Crystal; Symmetry; Functional; Mean distance from the Zn site to its 3 nearest neighbours [Å]
Zn2TlAlCl4; #8; r2SCAN; 2.859